Calculated properties

1. OsTeSe (Pmn21): DFT (r2SCAN) ΔHf -0.18 eV atom⁻¹